1. orthorhombic Pt5Co(1 0 0) slab (Cmmm, no. 65), 7.7 Å thick layer: BEEF-vdW WF 5.60 eV
2. rhombohedral SnGeO3 (R-3, no. 148), two-dimensional crystal, thickness of 2 layers: r2SCAN+rVV10 directional harmonic mean hole mass ⟨1/m_h*⟩⁻¹ 1.898 mₑ
3. orthorhombic HgCdOSe (Pca21, no. 29), gold-on-mercury substitution, sublattice concentration 1/8: PBEsol energy of substitution 1.17 eV
4. hexagonal AuYSi (P63mc, no. 186), neutral silicon monovacancy, 24-atom supercell, referenced to the pure elements: HSE06 (remark: doubtful: it includes the strain energy of another functional's geometry) defect formation enthalpy ΔH_f 2.07 eV